β-phase Si3N4(0001) at coverages of 6.0 NH2 nm⁻² and 6.0 NH nm⁻², reaction N-SiH2(NMe2)* + NH3 → N-SiH2(NH2)* + HNMe2 (co-reactant's ligand exchange; following N-H* + SiH2(NMe2)2 → N-SiH2(NMe2)* + HNMe2; the grafted Si is bonded to one NH of the surface), 1.50 nm² cell
functional: transition-state theory on HSE06-D3(BJ)//r2SCAN+rVV10 with a CCSD(T) cluster correction
remark: r2SCAN+rVV10 missed its lab check on barriers
log10 of the rate constant (s⁻¹) for reaction from the adsorbed state at 300 °C: -3.3
log10 of the rate constant (s⁻¹) for reaction from the adsorbed state at 400 °C: -1.4

normal spinel Al2MgO4, gadolinium substituting for aluminum (GdAl)
functional: DD-RSH-CAM
remark: the carriers may be the host's own
zero-phonon line for electron capture in charge state +1: 7.71 eV
Franck-Condon shift dFC for capture of an electron by a center of charge +1: 1.45 eV
average phonon energy ⟨ħω⟩ for electron trapping at a defect of charge +1: 72 meV
lower limit of the Huang-Rhys parameter for electron capture at q = +1: 20.0
classical activation energy for non-radiative electron capture by a centre of charge +1: 6.78 eV
peak emission energy Eem for electron capture at charge +1 (if radiative): 6.26 eV

the gas-phase silylation Cu(iPr-amd) + Si2H6 → Cu(SiH3) + SiH3N(C(CH3)(NCH(CH3)2))(CH(CH3)2), iPr-amd: N,N'-diisopropylacetamidinate
functional: ωB97X-D3(BJ)
298 K reaction entropy at 1 bar: -1.1 J/(mol K)

polar orthorhombic (Pca21) HfO2 with Er on 6.25% of the cation sites and compensating vacancies on 1.56% of the O sites, (111) film at 0% biaxial strain, one quasi-random Hf30Er2O63 cell, uniform polarization reversal with the polar and spacer layers swapping roles
functional: DFT-LDA
remark: not checked against measurements
ferroelectric switching energy barrier: 59.2 meV per formula unit
ΔE between final and initial polarization states, E_final − E_initial, with dopants kept on their original sites: 16.7 meV per formula unit
spontaneous polarisation along c, taken as half the switched charge: 51.8 μC/cm2

adsorbate-free NiAl(110), ordered monolayer of the carboxylic acid C12H22O2 (R-COOH → RCOO* + ½ H2, R = undec-10-enyl), 3.46 molecules per nm², 2 per cell
functional: BEEF-vdW on rev-vdW-DF2 geometries
remark: not checked against measurements
average reaction energy per adsorbate (uncoated surface and gas as reference, negative = favourable): -2.05 eV
work function of the bare surface: 4.89 eV

deposition reaction TiF4 + 2 Si2Cl6 + 6 H2 → TiSi2 + 2 SiF2 + 12 HCl (solid TiSi2, all other species gaseous)
functional: RPBE//rev-vdW-DF2
remark: this method missed its lab check, putting depositions too far uphill
ΔE_elec of reaction: 10.37 eV
Gibbs free energy of reaction at 200 °C and 1 bar partial pressure of each gas: 6.49 eV
Gibbs free energy of reaction at 300 °C and 1 bar partial pressure of each gas: 5.71 eV
Gibbs free energy of reaction at 400 °C and 1 bar partial pressure of each gas: 4.94 eV

Si-Si bond cleavage in SiH(SiH3)2-SiH3 (a cluster model of silicon) by OH⁻ in aqueous solution, 2 further explicit waters, etchant at 1 mol/L, associative path
functional: ωB97M-V/SMD//B3LYP-D4
remark: this method missed its lab check
gas-phase electronic contribution to the activation free energy at 25 °C: -110.6 kJ/mol
continuum solvation component of the Gibbs free energy barrier at 25 °C: 109.4 kJ/mol
ZPE correction to the activation free energy at 25 °C: 4.4 kJ/mol
thermal enthalpy correction to ΔG‡ (excluding ZPE) at 25 °C: 3.0 kJ/mol
activation entropy term −TΔS‡ at 25 °C: 41.5 kJ/mol

monoclinic Ga2O3, lithium-titanium pair (LiGa–TiGa), charge 0, spin 1/2, on the Ga site with 4 O at a mean 1.84 Å and the Ga site with 6 O at a mean 2.00 Å, about C1 symmetry, nucleus: Li with 4 O at 1.84 to 1.95 Å, part of the defect, 1.95 Å from the atom with the most spin
functional: HSE06 hybrid DFT
contact hyperfine coupling to the lithium-7 nucleus: -2.81 MHz
axial component b of the ⁷Li hyperfine tensor (A∥ = A_iso + 2b): 2.84 MHz
e²qQ/h for ⁷Li: -0.16 MHz
site spin magnetisation (Voronoi-cell integration): -0.003 electrons
p-orbital spin population in the atom's PAW sphere: -0.001 electrons

adsorbate-free Cu(111), band of the skeletal bend at CH bonded to two C and Cu (2 modes per cell) at the reacting site after the step RuCp2 → Ru(C5H5)* + C5H5*, 0.9 nm² cell
functional: rev-vdW-DF2
remark: such values missed their lab check in r2SCAN+rVV10; the product may have lower forms
intensity-weighted band centre (harmonic): 573 cm-1

MgO (Fm-3m), Ti on Mg's site, charge 0, spin 1, about C2h symmetry, nucleus: Ti with 6 O at 2.14 to 2.19 Å, part of the defect and with the most spin
functional: HSE06 hybrid DFT
remark: transition-metal guests' couplings missed their lab check; the orbital term is left out, and may be large
dipolar hyperfine constant T for ⁴⁷Ti (A∥ = a_iso + 2T): -6.89 MHz

amorphous Ga-Zn-O with Ga:Zn = 5:1, O atom (bonded to 3 Ga; 3.26 Å from the defect) at interstitial H (charge -1; as a hydroxyl; nearest metals Ga at 2.4 Å, Ga at 2.6 Å, Zn at 2.6 Å, Ga at 2.7 Å and Zn at 2.9 Å)
functional: r2SCAN meta-GGA
remark: such values missed their lab check; a learned potential made the glass; metals trap two of the electrons; includes a lasting rearrangement of the glass
¹⁷O quadrupolar coupling constant C_Q: 5.32 MHz
quadrupolar asymmetry: 0.52

ordered Hf0.5Zr0.5O2 (Pc), carbon-strontium pair (CO–SrHf), polar orthorhombic phase, Hf and Zr in alternate (001) planes, charge +1, spin 1/2, on the O site with 2 Hf and 2 Zr at a mean 2.19 Å, about C1 symmetry, nucleus: O with 1 Hf at 2.06 Å, 2 Zr at 2.11 to 2.26 Å and 1 Sr at 2.45 Å, 2.78 Å from the atom with the most spin
functional: HSE06 hybrid DFT
remark: this charge is never the stable one
Fermi contact hyperfine coupling a_iso of ¹⁷O: -15.8 MHz
electron–nuclear dipolar coupling constant T for ¹⁷O (A∥ = A_iso + 2T): -5.15 MHz
site spin magnetisation (Voronoi-cell integration): 0.035 electrons
s-orbital spin population in the atom's PAW sphere: 0.002 electrons
p-orbital spin population in the atom's PAW sphere: 0.024 electrons

AlN in the wurtzite structure with 25% Mg and 25% Hf cation substitution and sequential dopant filling of adjacent basal planes, stress-free, Al24Mg12Hf12N48 cell
functional: r2SCAN+rVV10
remark: not checked against measurements
a-axis length: 3.264 angstrom
lattice parameter c: 5.229 angstrom

OH-terminated a-Al2O3, reconstructed, with 5.4 F/nm² substituted for OH, recoil ejection of AlF from the surface, kick along the outward normal to the group AlF as a whole, which has 2 Al-O and 2 Al-F bonds to the surface and whose Al lies 1.39 Å below the highest atom, 1.11 nm² cell at 0 K, one trajectory after a recoil of 12.31 eV, the departing fragment being the kicked atoms with any ligands that hung on them, less any that have broken away
functional: r2SCAN molecular dynamics
remark: a learned potential made the glass
departing fragment's kinetic energy normal to the surface at 103.99 fs: 0.85 eV
departing fragment's kinetic energy normal to the surface at 139.99 fs: 0.29 eV

GaAs, chromium substituting for gallium (CrGa), in its lowest form at each charge
functional: DD-r2SCAN
(0/-) charge transition level above the VBM: 0.73 eV
pressure coefficient of the (0/-1) charge transition level with respect to the valence band edge: 14 meV/GPa
d[EC − ε(0/-1)]/dP: 99 meV/GPa
measured: GaAs (F-43m): defect level above the valence band = 0.79 eV (for Cr, deep acceptor)

amorphous In-Ga-O with In:Ga = 1:2, O atom (neighbours Ga at 1.98 Å (which has 6 O), In at 2.12 Å (5 O), In at 2.12 Å (5 O), Ga at 2.34 Å (5 O)), defect-free, quenched sample 2, 1 eV broadening, energy scale calibrated to ZnO's measured peak
functional: r2SCAN with half a core hole
remark: not checked against measurements; a learned potential made the glass
maximum cross-section σ_max of the 1st of 4 O K-edge absorption peaks: 0.76 Mb
O K-edge XAS peak cross-section (peak 2 of 4): 0.87 Mb
O K-edge XANES peak cross-section (peak 3 of 4): 0.66 Mb
maximum cross-section of the 4th of 4 peaks in the O K-edge absorption spectrum: 1.01 Mb

rutile MgF2 (P4_2/mnm), rhodium substituting for magnesium (RhMg)
functional: HSE06 hybrid DFT
remark: less sure for a partly filled d or f shell; the carriers may be the host's own; a charge may not be stable; the host's gap may be too narrow
(2+/+) charge transition level above the VBM: 0.80 eV
(2+/+) charge transition level below the CBM: 8.66 eV

hexagonal La2O3(0001) with no adsorbed species, reaction La* + 3 HCl(g) + 2 pyridine(g) → La vacancy holding 3 H + LaCl3(py)2(g) (py = pyridine) at a top La atom (originally bonded to 6 O), 1.20 nm² cell
functional: HSE06-D3(BJ)//r2SCAN+rVV10
remark: not checked against measurements
net reaction energy per atom removed: -3.48 eV

an O vacancy holding one H in amorphous In-Ga-Mg oxide (In:Ga:Mg = 1:1:1), charge +1, with H bonded to In at 1.85 Å, In at 2.01 Å, and 2.82 Å from the nearest O
functional: r2SCAN meta-GGA
remark: a learned potential made the glass; this method's wavenumbers just missed their lab check
top harmonic frequency among the H vibrations: 1409 cm-1
net charge on H by Bader partitioning: -0.45 e

AlN, gallium-lithium pair (GaAl–LiAl), charge -2, atom: Ga with 4 N at 1.88 to 1.98 Å, part of the defect
functional: r2SCAN ΔSCF
remark: such values missed their lab check, which had only other elements
ΔEB(Ga 2p) relative to Ga_Al (q = 0): -1.17 eV
initial-state contribution to the Ga 2p core-level shift relative to substitutional Ga on the Al site in charge state 0: -1.16 eV
final-state component of the Ga 2p CLS (vs. Ga_Al with q = 0): -0.01 eV

a 2-atom Pt cluster on bare RuAl(110), lowest form found, unreacted with the surface
functional: r2SCAN+rVV10
remark: this method missed its lab check; the program warned about an electronic state; the slab's magnetism may be an artefact
island binding energy per atom with respect to well-separated adatoms (> 0 if bound): -0.02 eV
energy required to detach a single atom from the cluster onto the bare surface as an isolated adatom: -0.04 eV
E/atom above the bulk metal: 0.29 eV
energy released per atom on forming the adsorbed cluster from free gas-phase atoms (positive if exothermic): 5.82 eV

diffusion of the pair of substitutional Mg and a vacancy on Ni sites in bulk MnP-type NiSi
functional: RPBE
remark: not checked against measurements; a path might leave an antisite behind
migration energy barrier: 2.08 eV

amorphous In-Ga oxide (In:Ga = 2:1), O atom (bonded to 2 In and 1 Ga; 2.91 Å from the defect) at an O vacancy (charge +2; the missing O was bonded to 3 In; nearest metals In at 2.3 Å, In at 2.6 Å, Ga at 2.9 Å, In at 3.3 Å and Ga at 3.4 Å)
functional: r2SCAN meta-GGA
remark: such values missed their lab check; a learned potential made the glass; the sign means little, as η is near 1
¹⁷O quadrupolar coupling constant C_Q: -4.93 MHz
quadrupolar asymmetry: 0.93

amorphous InGaZnO4 with a surface OH density of 6.9 nm⁻², band of the W-F stretch of F bonded to W (mixed with the bend of OH bonded to two Zn; the lower in wavenumber of 2 such; one mode per cell) at the reacting site before the step O-H* + O-WF5* → (O)2WF4* + HF (earlier: WF6 binds at O-H and loses F as HF), 1.2 nm² cell
functional: DFT (PBEsol)
remark: not checked against measurements; one small patch, and a learned potential made the glass
absolute IR intensity A per cell (E-field perpendicular to the surface): 18 km/mol

cubic ordered Ga0.25Al0.75P (P-43m), niobium substituting for aluminum (NbAl), an ordered alloy, in the growth that favours it most, with chemical potentials relative to the elements of -2.11 eV for Nb and -1.4 eV for Al
functional: r2SCAN with HSE06 band edges
remark: not checked against measurements
energy of formation for net charge +2 with the electron chemical potential at the VBM: 1.37 eV
energy of formation for net charge +1 with the electron chemical potential at the VBM: 1.77 eV
energy of formation for net charge 0 with the electron chemical potential at the VBM: 2.79 eV
energy of formation for net charge -1 with the electron chemical potential at the VBM: 5.23 eV
energy of formation for net charge -2 with the electron chemical potential at the VBM: 8.15 eV
formation energy ΔEf with the Fermi level at the center of the bandgap: 2.79 eV

Si on Ni's site in amorphous Ni55W45, mean over sites
functional: r2SCAN meta-GGA
remark: not checked against measurements; a learned potential made the glass; only 2 sites gave a value; sites were chosen for an easy hop of the host's atom
vacancy binding energy, Eb, with a neighbouring Ni vacancy (positive if attractive): 0.08 eV
migration barrier into a neighboring Ni vacancy: 1.21 eV

InP (space group F-43m) doped with 6.1×10²⁰ cm⁻³ Sc occupying 3.12% of the In sublattice, periodic array of neutral dopants, at the undoped r2SCAN+rVV10 lattice, no spin-orbit coupling
functional: r2SCAN meta-GGA
remark: not checked against measurements
ratio of free-carrier concentration in the host bands to dopant concentration: 0.00

amorphous 5:1:3 indium-gallium-zinc oxide, O atom (bonded to 1 Ga and 3 Zn; 2.57 Å from the defect) at interstitial H (charge -1; as H on metal; nearest metals Zn at 1.7 Å, In at 1.9 Å, Zn at 2.5 Å, Ga at 2.9 Å and In at 3.2 Å)
functional: HSE06 on r2SCAN geometries
remark: such values missed their lab check; a learned potential made the glass; usually not the lowest form at this charge
¹⁷O quadrupolar coupling constant C_Q: 2.40 MHz

orthorhombic MoN (Pnma), palladium substituting for molybdenum (PdMo), rich limits set by the pure elements or spontaneous vacancies, ignoring other compounds
functional: PBEsol on r2SCAN geometries
remark: not checked against measurements; the perfect host can distort, which makes this less sure
solution energy of Pd under Mo-rich conditions, relative to bulk Pd: 2.94 eV
solution energy of Pd under N-rich conditions, relative to bulk Pd: 1.87 eV

Th diffusion along the Σ5(310)[001] STGB in fcc Ir
functional: r2SCAN meta-GGA
remark: this method missed its lab check
energy difference between substitutional Th and the most stable state of Th there: 0.00 eV
energy difference between the substitutional Th–vacancy pair on Ir sites and the most stable state of Th there: 0.63 eV
excess energy of interstitial or interstitialcy Th over the most favorable Th state there: 1.21 eV

monoclinic HfO2 (P2_1/c), calcium-vacancy pair (CaHf–VO), on the O site with 3 Hf neighbours at a mean 2.08 Å, net spin 1 μB at charge -1 and 0 μB at charge -2, in a metastable form at charge -2
functional: HISS
ΔQ (-1/-2): 2.72 amu^½ Å
largest atomic displacement between the -1 and -2 charge states: 0.14 angstrom

amorphous 3:1:1 indium-gallium-zinc oxide, Zn atom (bonded to 4 O at 1.88 to 2.01 Å), defect-free, quenched sample 6
functional: r2SCAN meta-GGA
remark: such values missed their lab check; a learned potential made the glass
⁶⁷Zn quadrupole coupling C_Q (eQV_zz/h): 20.1 MHz
quadrupolar asymmetry: 0.84